Calculated properties

vacancy-ordered double perovskite Rb₂SnCl₆(111), 17.5 Å film; PBEsol; surface energy: 0.06 J/m2
MnP-type PdGe(010), 7.2 Å film; PBE; surface energy: 1.07 J/m2
ordered RbCl₀.₅Br₀.₅(110) (P4/mmm, tetragonal), 14.5 Å film; PET-MAD-S 1.6 (machine-learned potential); surface energy: 0.20 J/m2
La₂Sb(100) (I4/mmm, tetragonal), 6.9 Å film; SevenNet-0 (machine-learned potential); surface energy: 0.53 J/m2
RbAu(110) (Pm-3m, cubic), 14.8 Å film; TPSS (remark: doubtful: it includes the strain energy of another functional's geometry); surface energy: 0.14 J/m2
WMo (Pmm2), (010) surface, 11.1 Å film; PBEsol; surface energy: 3.36 J/m2
Ca₂Ti₂MnO₈(110) (C2/m, monoclinic), 5.2 Å film; optB88-vdW (remark: doubtful: it includes the strain energy of another functional's geometry); surface energy: 1.15 J/m2
half-Heusler LuPtBi(110) (F-43m, cubic), 11.8 Å film; MACE-MPA-0 (machine-learned potential); surface energy: 0.90 J/m2